First-principles data

With r2SCAN+rVV10, we obtain for cobalt at the titanium position in cubic TiAl₃ (substituted fraction x = 1/8) an energy of substitution of 1.58 eV.
With DFT-r2SCAN, we obtain for bismuth at the niobium position in NbPd₂ in Immm (substituted fraction x = 1/9) an energy of substitution of 1.62 eV.
Calculations on antimony at the selenium position (site 2 of 2) in Mg₂Cd₂Se₃Te in C2 (substituted fraction x = 1/12) with DFT-HSE06 (remark: doubtful: it includes the strain energy of another functional's geometry) yield an energy of substitution of 3.08 eV.
Calculations on mercury at the aluminum position (13-fold site) in Ti₆Ir₇Al₁₆ in Fm3̄m (substituted fraction x = 1/16) with DFT-HSE06 yield an energy of substitution of 2.41 eV.
Calculations on copper at the ruthenium position in La₂RuNi₃Si₄ in P4̄m2 (substituted fraction x = 1/4) with AM05 (remark: doubtful: it includes the strain energy of another functional's geometry) yield an energy of substitution of 0.85 eV.
With optB86b-vdW, we obtain for W substituting for Mo in TiMoC in I41md (1 in 10) (remark: doubtful: it includes the strain energy of another functional's geometry) an energy of substitution of 0.09 eV.
Calculations on silver at the molybdenum position (site 2 of 2) in MoN in P6₃/mmc (substituted fraction x = 1/16) with DFT-r2SCAN yield an energy of substitution of 4.19 eV.
Calculations on hafnium at the zirconium position in ZrRuNiIn in F4̄3m (substituted fraction x = 1/8) with optB88-vdW (remark: doubtful: it includes the strain energy of another functional's geometry) yield an energy of substitution of -0.06 eV.